First-principles data

cubic Laves phase LuAl₂, constrained to the ScAl₂ lattice by PBE (remark: without LO-TO splitting) => top optical phonon 458 cm-1
WSSe, ultrathin sheet, under an in-plane biaxial strain of -0.75% by MACE-MPA-0 (machine-learned potential) (remark: without LO-TO splitting) => top optical phonon 401 cm-1